{"formula": "α-cristobalite SiO2(101) surface with 4.9 single silanol groups per nm²", "case": "band of the Si-O stretch of OH bonded to Si (mixed with the motion of the slab's own bonds; 4 modes per cell) at the reacting site after the step O-HfCl3* + glycol → O-HfCl2(OCH2CH2OH)* + HCl (earlier: HfCl4 binds at O-H and loses Cl as HCl), in-plane cell area of 1.6 nm²", "xc": "rev-vdW-DF2", "remark": "such values missed their lab check in r2SCAN+rVV10; the product may have lower forms", "mean harmonic wavenumber weighted by IR intensity [1/cm]": 941}